Calculated properties

Ge5SnN8 (space group Pm), -1% biaxial strain in the (100) plane | DFT (r2SCAN) | electron effective mass 0.23 electron masses
orthorhombic Ga$_{3}$PSb$_{2}$ (space group Imm2) | DFT (LDA) | volume 25 Å³ per atom
rhombohedral Ga$_{2}$CS (space group R3m) | DFT-PBEsol | lattice constant c 18.27 Å
ZrNbCu2 (space group Amm2) | PET-OMat-S (machine-learned potential) | lowest optical phonon at the zone centre (negative if imaginary) 93.95 cm⁻¹